Crystal; Case; Theory; Remark; Transition level above valence band of 4H-SiC (+1/0) [eV]; Transition level above valence band of 4H-SiC (0/-1) [eV]
C on Si's site with added H near the interface of nitrided SiO2 on 4H-SiC(11-20); d = 6.8 Å into 4H-SiC from interface 1; r2SCAN; "one site in one model; the passivant doesn't stay bonded at the defect; the same calculation in HSE06 missed its lab check"; 1.12; 2.25